First-principles data

r²SCAN on HSE06 geometries predicts that C on Si's site next to Si on C's site in 4H-SiC [P63mc] (4H polytype, charge +1, spin 1/2, on the hexagonal site of C and the quasi-cubic site of Si, about Cs symmetry, nucleus: C with 4 Si at 1.87 to 1.91 Å, 3.11 Å from the atom with the most spin, mean of 2 alike) (remark: in a test radical the isotropic part was over 25% off the all-electron value) has an isotropic HFCC for ¹³C of 26.7 MHz and a dipolar part of the ¹³C hyperfine interaction, (A∥ − A_iso)/2 of 12.5 MHz.